First-principles data

compound	space group	case	theory	remark	result
polar orthorhombic HfO₂	Pca2₁, no. 29	Mg-on-Hf substitution next to a Si-on-Hf substitution (Mg_Hf–Si_Hf), charge -3, spin 1/2, about C1 symmetry, nucleus: O with 1 Si at 1.70 Å and 2 Hf at 2.08 to 2.23 Å, 1.7 Å from the atom with the most spin	r²SCAN on HSE06 geometries	the electron may be partly the host's own; the sign means little, as η is near 1	CQ(¹⁷O) -3.56 MHz
wurtzite GaN	P6₃mc, no. 186	Ge-on-Ga substitution next to a Mn-on-Ga substitution (Ge_Ga–Mn_Ga), charge 0, spin 5/2, about C1 symmetry, nucleus: N with 1 Ge at 1.83 Å, 2 Ga at 1.94 to 1.95 Å and 1 Mn at 2.11 Å, 2.11 Å from the atom with the most spin	HSE06	-	¹⁴N A-tensor eigenvalue of smallest magnitude 0.96 MHz; nitrogen-14 hyperfine interaction tensor eigenvalue with the middle absolute value 1.10 MHz; largest-magnitude principal component of the nitrogen-14 hyperfine interaction 2.13 MHz; core contribution to A_iso(¹⁴N) -0.21 MHz
hexagonal La₂O₃	-	Cr-on-La substitution (Cr_La), charge -1, spin 2, about C1 symmetry, nucleus: La with 7 O at 2.34 to 2.80 Å, 4.03 Å from the atom with the most spin	HSE06	hardly checked against measurements for such a metal; the isotropic part lacks core polarization	¹³⁹La isotropic hyperfine coupling constant 1.68 MHz; anisotropic ¹³⁹La hyperfine coupling constant b (A∥ = a + 2b) 0.26 MHz
bare β-Si3N4(0001)	-	reaction SiH(NMe2)3 → SiH(NMe2)2* + NMe2* (dissociative adsorption), A_cell = 1.50 nm²	transition-state theory on rev-vdW-DF2//r²SCAN+rVV10	r2SCAN+rVV10 missed its lab check on barriers; a higher saddle may lie on the way	base-10 logarithm of the forward reaction rate constant (s⁻¹) from the adsorbed complex at 100 °C -0.9; base-10 logarithm of the forward reaction rate constant (s⁻¹) from the adsorbed complex at 200 °C 2.2; base-10 logarithm of the forward reaction rate constant (s⁻¹) from the adsorbed complex at 300 °C 4.2; base-10 logarithm of the forward reaction rate constant (s⁻¹) from the adsorbed complex at 400 °C 5.6
hexagonal Ru	P6₃/mmc, no. 194	(0001) cleavage through a layer of substitutional Te on Ru sites, Te areal density 3.95 nm⁻², i.e. 1 per 4 in-plane primitive cells, uncharged cell, interlayer spacing 2.13 Å at the cut	r²SCAN	not checked against measurements	rigid ΔW_sep per Te atom (doped minus pure crystal) -2.55 eV; ideal cleavage strength (rigid separation) 29.7 GPa; peak traction change Δσ_max/σ_max,0 relative to the pure crystal -25.0 %
cubic Mo	Im3̄m, no. 229	Zn randomly substituted for Mo, c = 3.0/100 per lattice site	LDA on PBEsol geometries	-	electronic density of states at the Fermi energy, N(EF) 0.56 states/(eV atom)
bare Si₀.₅Ge₀.₅(100) in the p(2×2) buckled-dimer reconstruction	-	etch step CH3Cl(g) → CH3 (on 1 Ge) + Cl (on 1 Si) (CH3Cl breaking its C-Cl bond), A_cell = 1.22 nm²	r²SCAN+rVV10	one random arrangement of the alloy	scissile Cl–C bond length in the transition structure 2.12 angstrom; lower bound on the wavenumber of the unstable (imaginary) mode at the TS 388 cm⁻¹
clean (0001)-oriented α-Al₂O₃ surface	-	surface Al atom (bonded to 3 O, and to O of the adsorbate; 0.2 Å above the adsorbate-free surface's top heavy atom; one of 3 alike) beside intact adsorbed dicobalt hexacarbonyl tert-butylacetylene, adsorption density 0.73 nm⁻²	r²SCAN+rVV10	a bond of the surface opens	shortest Al–O bond length 1.70 angstrom; longest Al-O bond distance 1.71 angstrom; substrate–adsorbate bond distance d(Al–O) 2.04 angstrom
chlorine diffusion along the Σ5 (210)[001] symmetric tilt grain boundary in fcc gold	-	-	r²SCAN	this method missed its lab check; may depend on the cell's width	sum of migration energy along [12̄0] and any defect formation energy 0.77 eV; activation energy in the easiest direction minus the bulk value -0.08 eV; activation enthalpy of s·δ·Dgb relative to volume diffusion, lowest-energy direction -0.76 eV
tetragonal ordered AlSb₀.₅As₀.₅	P4̄m2, no. 115	Si-on-Al substitution (Si_Al), ordered structure, atoms exchanged with the bulk elements	r²SCAN+rVV10 with HSE06 band edges	not checked against measurements	formation energy with the Fermi level at midgap 1.17 eV; lowest-formation-energy charge state at midgap 1 e
Al₃O₃N in non-crystalline form	-	reaction Al-O + H2 → Al-H + H-O of one molecule with one Al-O bond, 3-bond average, typical sites	r²SCAN on r²SCAN+rVV10 geometries	the same calculation in r2SCAN+rVV10 missed its lab check on reaction energies; a learned potential made the glass; the search is unsure in glasses with a metal; at some sites the attacked bond doesn't fully break	energy of reaction from the separated gas molecule and glass, negative when energetically favored 2.21 eV
La₂Si₂O₇ in non-crystalline form	-	reaction Si-O + H2 → Si-H + H-O of one molecule with one Si-O bond, at one 1.63 Å bond between the attacked Si (bonded to 4 O) and the leaving O (bonded to 1 Si and 2 La, at 99° and 124° to the bond), selected for its low transition state	r²SCAN+rVV10	not checked against measurements; a learned potential made the glass; other bonds change too; the search is unsure in glasses with a metal; includes a lasting rearrangement of the glass	initial-state energy (molecule next to the bond) referenced to the free gas and the bare glass 0.81 eV
Ga-site vacancy with 2 H atoms added, near the interface of Al₂SiO₅ on (0001) GaN	-	Ga-face GaN(0001)/Al₂SiO₅, interface no. 1, 3.5 Å on the GaN side	HISS	one site in one model; a metastable level in HSE06; a broken-symmetry spin state; the same calculation in HSE06 missed its lab check	(+1/0) charge transition level above the VBM of GaN 1.07 eV
SiO₂/Si(001) stack	-	Si atom (bonded to 1 H at 1.45 Å, 1 O at 1.66 Å and 2 Si at 2.34 to 2.36 Å; bonded to the added H; 0.7 Å into the Si from the interface) at a regular Si-Si bond with added 2 H (charge 0; 1.2 Å into the amorphous SiO2 from the interface) in a stack	HSE06 ΔSCF	atoms' shifts narrowly missed their lab check; one small model of the interface; the frozen core made Si's shifts 12% too large in test molecules	ΔEB(Si 2p) referenced to the mean EB inside the Si without the defect 0.94 eV
a 6-atom Mg cluster on α-cristobalite SiO2(101) with 2.4 OSiMe3 and 2.4 OH per nm²	-	lowest form found, unreacted with the surface	r²SCAN+rVV10	this method missed its lab check; an atom lies within the surface; may include a change of the surface itself; includes the cost of raising sunken adatoms to the surface; rests on an intact structure that is metastable against reacting with the surface	energy gain per atom on clustering of isolated adatoms (positive if clustering is favorable) 0.45 eV; detachment energy of one atom to an isolated adatom 0.70 eV
monoclinic Ni₃Sn₄	C2/m, no. 12	Ni3Sn4-type structure, axes b < c < a, β = 105°, in shear on (010) along [001], other stresses relaxed	r²SCAN	not checked against measurements	critical engineering shear strain at the stress peak 21 %